ZB GaAs, Ga-site vanadium, in its lowest form at each charge by DD-r2SCAN -> isotropic principal value of the elastic dipole (positive if it expands the crystal) (charge 0) 1.1 eV